1. orthorhombic iron nickel fluoride FeNiF4 in Cmmm, #65: LDA+U (remark: doubtful: the cell isn't fully relaxed) density of electronic states g(E) within roughly 0.2 eV on either side of the Fermi level 0.613 states/eV per atom, spin polarisation near the Fermi level -100 %, largest local magnetic moment (spin contribution) 3.837 μ_B
2. TaWSe4 in P-6m2: rev-vdW-DF2 average volume per atom 21.3 Å^3/atom
3. SnGeSi6 in Amm2: PET-MAD-S 1.6 (machine-learned potential) average volume per atom 22.1 Å^3/atom
4. SnS2 in P63/mmc: PBEsol+D3(BJ) (remark: doubtful: it includes the strain energy of another functional's geometry) relative energy vs. the I4/m polymorph 106.9 meV per atom
5. tetragonal LiCdPO4 in I-4, #82, (110) biaxial strain, ε = -1.6%: HSE06@PBE calculated E_g^dir 5.468 eV
6. trigonal In6N5P in P3m1, #156: PBE+D4 density of electronic states g(E) within roughly 0.4 eV on either side of the Fermi level 0.066 states/eV per atom
7. trigonal Ti3ReS7Te in P3m1, #156, keeping the Mo3ReS7Te lattice: rVV10 mean nearest-neighbour distance 2.451 Å, mean bond length between the Ti site and its 6 nearest neighbours 2.425 Å
8. chalcopyrite AgInS2 in I-42d, +1% biaxial strain in the (110) plane: GGA-PBEsol elastic strain energy 1.129 meV per atom, mean in-plane normal stress in the tension-positive convention 0.881 GPa